When an O atom (bonded to 2 In and 1 Ga at 1.84 to 2.08 Å) in amorphous InGaZnO$_{4}$ cooled from the melt at 270 K/ps (non-defective cell, melt-quench realization 7) is calculated with r²SCAN (remark: such values missed their lab check; a learned potential made the glass), the ¹⁷O NMR quadrupolar coupling parameter C_Q is 5.36 MHz and the EFG asymmetry parameter η is 0.67.
When an O atom (bonded to 3 In and 1 Zn at 1.99 to 2.31 Å) in amorphous oxide with a metal composition of In:Ga:Zn = 3:1:2 (non-defective cell, melt-quench realization 7) is calculated with r²SCAN (remark: such values missed their lab check; a learned potential made the glass), the ¹⁷O NMR quadrupolar coupling parameter C_Q is 2.68 MHz and the EFG asymmetry parameter η is 0.84.